Computed values

Crystal & Space group & System & Method & Ionization potential [eV] \\
\hline
Nb$_{2}$Cs$_{3}$Cl$_{9}$ & P6$_{3}$/mmc & (10$\bar{1}$1) slab, Cl termination above Cs, from the bulk band edges & r2SCAN+rVV10 & 4.26 \\
Al$_{4}$Y$_{2}$Sr$_{6}$O$_{15}$ & C2 & (001) slab, Sr termination above O, from the bulk band edges & HSE06 & 5.49 \\